Computed values

formula & system & theory & remark & share of the named motion in the band [%] \\
\hline
amorphous SiO2 with 4.1 OH per nm² & band of the antisymmetric Hf-Cl stretch of Cl bonded to Hf (one mode per cell) at the reacting site before the step O-H* + O-HfCl3* → (O)2HfCl2* + HCl (earlier: HfCl4 binds at O-H and loses Cl as HCl), 1.5 nm² cell & r2SCAN+rVV10 & one small patch, and a learned potential made the glass; less sure, as it couples to atoms that were held & 80 \\
Si(110) covered with hydrogen except at the reacting site & band of the bend of SiH bonded to Ge (mixed with the bend of H bonded to two Si; one mode per cell) at the reacting site after the step SiH2Cl* → SiH* + HCl(g) (at two bonded surface atoms (Ge-SiH2Cl and Ge-H)), 1.3 nm² cell & r2SCAN+rVV10 & the product may have lower forms & 67 \\